{"compound": "NbRhAu", "space_group": "I4mm", "system": "neutral vacancy on the Nb sublattice, 27-atom cell, chemical potentials of the pure elements", "method": "PET-MAD-S 1.6 (machine-learned potential)", "energy of formation [eV]": 2.48}
{"compound": "Cu9ZnGa2", "space_group": "P4/mmm", "system": "neutral vacancy on the Zn sublattice, 48-atom cell, chemical potentials of the pure elements", "method": "r2SCAN+D3(BJ)-ATM+SOC", "remark": "doubtful: it includes the strain energy of another functional's geometry", "energy of formation [eV]": 1.56}
{"compound": "CaCu2Al", "space_group": "P63/mmc", "system": "neutral Cu antisite on the Al site, 32-atom cell, chemical potentials of the pure elements", "method": "SevenNet-l3i5 (machine-learned potential)", "energy of formation [eV]": 0.63}
{"compound": "K2Cr2O7 (potassium dichromate)", "space_group": "C2/c", "system": "neutral vacancy on the O sublattice (site 4 of 4), 44-atom cell, chemical potentials of the pure elements", "method": "r2SCAN meta-GGA", "remark": "doubtful: the cell isn't fully relaxed", "energy of formation [eV]": 3.19}